Computed values

compound & space group & system & method & remark & result & measured \\
\hline
BaFe$_2$PAs & I4mm & (100) surface, slab thickness = 3.8 Å & revPBE & doubtful & ionization energy 4.2 eV & - \\
C38-type manganese aluminum germanide & - & (100) surface, slab thickness = 5.8 Å & PBE & - & density of states within about 0.2 eV of the Fermi level 0.754 states/eV per atom; spin polarisation near the Fermi level -19.72 %; largest spin moment on one atom 2.424 μB & - \\
Ta$_2$TiVO$_8$ & Cm & - & rev-vdW-DF2 & - & density of states within about 0.4 eV of the Fermi level 0.353 states/eV per atom; spin polarisation near the Fermi level 53.37 %; largest spin moment on one atom 1.843 μB & - \\
ZB gallium(III) arsenide & - & (110) surface, slab thickness = 18.1 Å & PBEsol & - & ionization energy 4.9 eV & ionisation energy 5.47 eV ((110) face, 300 K, photoelectric threshold) \\
HfSiC2 & R3m & (11-20) surface, 6.6 Å film & HSE06@PBE & - & calculated band gap 1.6 eV & - \\
Fe$_2$PtNi & Pmmm & (110) surface, slab thickness = 6.4 Å & PBE & doubtful: it includes the strain energy of another functional's geometry & surface energy 1.9 J/m2 & - \\
CoPdNi & - & thin (11$\bar{2}$0)-oriented layer, thickness of about 8 Å, with substitution of the outermost Pd by In & PBEsol & - & mean distance to the nearest neighbour 2.400 Å; height between the outermost atoms 7.116 Å; distance from a replaced site to the nearest atom of the rest of the film 2.662 Å & - \\
hcp Li & P63/mmc & (0001) surface, 5.1 Å film & PBEsol & - & density of states within about 0.2 eV of the Fermi level 0.536 states/eV per atom & - \\